Computed values

RPBE//rev-vdW-DF2 predicts that the reaction 3 MoO2F2(g) + 4 CH3CH2OH(g) → Mo(s) + 2 MoOF3(g) + 8 CO(g) + 12 H2(g) (remark: this method missed its lab check, putting depositions too far uphill) has an electronic reaction energy of 15.68 eV, a reaction free energy with each gas at 1 bar (200 °C) of 3.18 eV, a reaction free energy with each gas at 1 bar (300 °C) of 1.16 eV and a reaction free energy with each gas at 1 bar (400 °C) of -0.89 eV.
optB88-vdW//rev-vdW-DF2 predicts that the reaction Ru(CH2CHCH2)2(cod)(g) + 14 (CH3)2NNH2(g) → Ru(s) + 14 CH3NCH2(g) + 14 HCN(g) + 25 H2(g) (cod: 1,5-cyclooctadiene) (remark: this method missed its lab check, putting depositions too far uphill) has an electronic reaction energy of 24.26 eV, a reaction free energy with each gas at 1 bar (200 °C) of -9.54 eV, a reaction free energy with each gas at 1 bar (300 °C) of -15.09 eV and a reaction free energy with each gas at 1 bar (400 °C) of -20.72 eV.
rev-vdW-DF2 predicts that the reaction 1/2 [RhCl(CO)2]2(g) + 1/2 H2(g) → Rh(s) + 2 CO(g) + HCl(g) (remark: this method missed its lab check, putting depositions too far uphill) has an electronic reaction energy of 1.59 eV, a reaction free energy with each gas at 1 bar (200 °C) of 0.13 eV, a reaction free energy with each gas at 1 bar (300 °C) of -0.15 eV and a reaction free energy with each gas at 1 bar (400 °C) of -0.43 eV.